First-principles data

ZnO (P6$_3$mc), wurtzite, (0001)[1$\bar{1}$00] shear under constant 2 GPa hydrostatic tension, other stress components relaxed, stress and strain relative to the hydrostatic state by DFT (r2SCAN) => minimum phonon frequency over q-points commensurate with a small supercell at a shear strain of 31.5% (excluding acoustic modes at Γ, imaginary given as negative) 1.18 THz
Al$_3$Ir (P6$_3$/mmc), Na$_3$As-type phase, stretched in the [10$\bar{1}$0] direction under uniaxial stress conditions by DFT (r2SCAN) => lowest vibrational frequency of a small supercell strained 12.5% in tension (rigid translations removed, imaginary shown as negative) 0.63 THz
Al$_2$Pt (Fm$\bar{3}$m), fluorite structure, (111)[$\bar{1}$$\bar{1}$2] shear, other stress components relaxed by DFT (r2SCAN) => minimum phonon frequency over q-points commensurate with a small supercell at a shear strain of 7% (excluding acoustic modes at Γ, imaginary given as negative) 1.26 THz, minimum phonon frequency over q-points commensurate with a small supercell at a shear strain of 8.8% (excluding acoustic modes at Γ, imaginary given as negative) 0.43 THz
GaSb (F-43m), in biaxial tension in (111), equal strains in the plane, free along its normal by DFT (r2SCAN) => lowest phonon frequency at 16% biaxial strain (small-supercell wavevectors, translational modes excluded, negative if imaginary) 1.21 THz
Pd2Si (P-62m), Fe2P-type structure, in shear on (01-10) along [0001], other stresses relaxed by DFT (r2SCAN) (remark: past the first instability in r2SCAN) => lowest q = 0 optic-mode frequency at shear strain γ = 10.5% (negative for an unstable mode) 0.70 THz, lowest q = 0 optic-mode frequency at shear strain γ = 15.8% (negative for an unstable mode) -0.42 THz
AlV$_2$C (P6$_3$/mmc), MAX phase, uniaxial tension along [0001], all other stress components relaxed by DFT (r2SCAN) => lowest vibrational frequency of a small supercell strained 17.5% in tension (rigid translations removed, imaginary shown as negative) 1.65 THz
TaSi2 (P6222), C40 structure, in shear on (0001) along [01-10], other stresses relaxed by DFT (r2SCAN) => lowest q = 0 optic-mode frequency at shear strain γ = 17.5% (negative for an unstable mode) 2.40 THz
Co (P63/mmc), in shear on (0001) along [1-100], other stresses relaxed by DFT (PBEsol) => minimum phonon frequency over q-points commensurate with a small supercell at a shear strain of 8.8% (excluding acoustic modes at Γ, imaginary given as negative) 1.66 THz
HfC (Fm-3m), in tension along [110], other stresses relaxed by DFT (r2SCAN) => lowest vibrational frequency of a small supercell strained 15% in tension (rigid translations removed, imaginary shown as negative) 0.38 THz